DFT results

The (110) surface of CoCu3Al4 (P4/mmm) (4.1 Å film) was studied in r²SCAN, where its DOS within ~0.2 eV of EF equals 0.272 states/eV per atom and its highest spin magnetic moment among all atomic sites equals 1.339 μB.
ordered In₀.₈Ga₀.₂Te(0 1 0) surface (Immm, No. 71) (12.3 Å thick film) was studied in r²SCAN (remark: doubtful), where its DOS within ~0.2 eV of EF equals 0.303 states/eV per atom.
Within HSE, the (001) surface of VO (P4/nmm) (17.9 Å film) is found to have a DOS within ~0.2 eV of EF of 0.362 states/eV per atom.
The (11-20) surface of La2RuSi (R3m) (10.4 Å film) was studied in GGA-PBEsol, where its DOS within ~0.2 eV of EF equals 1.090 states/eV per atom.
CaYSeS(112̄0) surface (R3m, No. 160) (5.9 Å thick film) was studied in HISS, where its DOS within ~0.2 eV of EF equals 0.357 states/eV per atom.
Within r2SCAN+SOC, Rh₂Pt(1 0 0) surface (Pnma, No. 62) (8.1 Å thick film) is found to have a DOS within ~0.2 eV of EF of 1.748 states/eV per atom.
Within GGA-PBEsol, Ni₃In₄(1 1 0) surface (C2/m, No. 12) (3.9 Å thick film) (remark: doubtful) is found to have a DOS within ~0.2 eV of EF of 0.714 states/eV per atom.
Within HSE, an atomically thin sheet of CrSb₃S₈ (R3̄m, No. 166) (1-layer-thick film) is found to have a DOS within ~0.2 eV of EF of 0.218 states/eV per atom, a DOS spin polarization near EF of -8.99 % and a highest spin magnetic moment among all atomic sites of 2.768 μB.
LaCuIn₂ (Cmcm, No. 63) was studied in GGA-PBEsol, where its DOS within ~0.2 eV of EF equals 0.410 states/eV per atom, its GH equals 25.16 GPa, its E_VRH equals 67.38 GPa, its νH equals 0.339, its polycrystalline longitudinal sound velocity equals 3.614 km s⁻¹ and its polycrystalline transverse sound velocity equals 1.782 km s⁻¹.
Within r²SCAN, the (11-20) surface of CoCuSnBi (P3m1) (8.1 Å film) is found to have a DOS within ~0.2 eV of EF of 0.830 states/eV per atom.
Within r²SCAN, a slab model of the (001) surface of Ti₅MoMn₆ (~12 Å thick ({110} of the parent cubic lattice)) (remark: doubtful) is found to have a DOS within ~0.2 eV of EF of 0.708 states/eV per atom, a DOS spin polarization near EF of -55.88 % and a highest spin magnetic moment among all atomic sites of 3.169 μB.
Within LDA, BaAg₂InSe₄(1 0 0) surface (I4̄2m, No. 121) (10.8 Å thick film) is found to have a DOS within ~0.2 eV of EF of 0.535 states/eV per atom.
Within HISS, WSi₂C₃(0 1 0) surface (Imm2, No. 44) (14.3 Å thick film) is found to have a DOS within ~0.2 eV of EF of 0.178 states/eV per atom.
Mg₂La₂Sb₂N (I4/mmm, No. 139) was studied in r²SCAN, where its DOS within ~0.2 eV of EF equals 0.331 states/eV per atom.
Within r²SCAN, Ru₂Si(1 0 0) surface (C2/m, No. 12) (19.4 Å thick film) is found to have a DOS within ~0.2 eV of EF of 0.704 states/eV per atom.
Mg₃Au₂Ag₂(0001) surface (R3̄m, No. 166) (13.4 Å thick film) was studied in LDA (remark: doubtful), where its DOS within ~0.2 eV of EF equals 0.280 states/eV per atom.